Computed values

At the PBEsol level, tetragonal Ba2PbWO6 (space group I4/m) shows a density of 7.993 g/cm³, a mean distance to the nearest neighbour of 2.138 Å, a lattice constant a of 6.008 Å, a lattice constant c of 8.767 Å and a mean distance from the Pb site to its 6 nearest neighbours of 2.462 Å.